Computed values

NiAs-type IrSn, -1.6% equibiaxial strain in (0001) by optB88-vdW -> calculated bandgap energy 0.0 eV